Computed values

* InCoZrMg (F$\bar{4}$3m), same cell size and shape as MgZrIrIn: SevenNet-0 (machine-learned potential) longitudinal wave velocity of the polycrystalline aggregate 4.071 km s⁻¹, polycrystalline transverse sound velocity 1.408 km s⁻¹, Debye temperature from elastic constants 179.9 K
* Mn2Zn5Ga (Pbam): PBEsol longitudinal wave velocity of the polycrystalline aggregate 4.937 km s⁻¹, polycrystalline transverse sound velocity 2.791 km s⁻¹, Debye temperature from elastic constants 391.7 K
* ScMnPb (P4/nmm): PBEsol longitudinal wave velocity of the polycrystalline aggregate 3.915 km s⁻¹, polycrystalline transverse sound velocity 2.031 km s⁻¹, Debye temperature from elastic constants 250.7 K
* Ta$_4$Li$_3$NaO$_{12}$ (Im$\bar{3}$): SevenNet-l3i5 (machine-learned potential) longitudinal wave velocity of the polycrystalline aggregate 5.981 km s⁻¹, polycrystalline transverse sound velocity 3.643 km s⁻¹, Debye temperature from elastic constants 535.7 K
* CoCr (Pm$\bar{3}$m): PBEsol (remark: doubtful) longitudinal wave velocity of the polycrystalline aggregate 6.918 km s⁻¹, polycrystalline transverse sound velocity 3.740 km s⁻¹, Debye temperature from elastic constants 557.7 K
* AlAu$_2$Li (Fm$\bar{3}$m): PET-OMAD-S (machine-learned potential) longitudinal wave velocity of the polycrystalline aggregate 3.561 km s⁻¹, polycrystalline transverse sound velocity 1.741 km s⁻¹, Debye temperature from elastic constants 236.4 K
* Cu$_3$SrGe$_4$O$_{12}$ (Im$\bar{3}$), same cell size and shape as SrCu$_3$Sn$_4$O$_{12}$: r2SCAN (remark: doubtful: two programs disagree under PBEsol) longitudinal wave velocity of the polycrystalline aggregate 5.375 km s⁻¹, polycrystalline transverse sound velocity 3.193 km s⁻¹, Debye temperature from elastic constants 467.0 K
* MnPtCo$_2$ (Pmmm): LDA (remark: not the ground state; doubtful) longitudinal wave velocity of the polycrystalline aggregate 5.909 km s⁻¹, polycrystalline transverse sound velocity 3.414 km s⁻¹, Debye temperature from elastic constants 505.4 K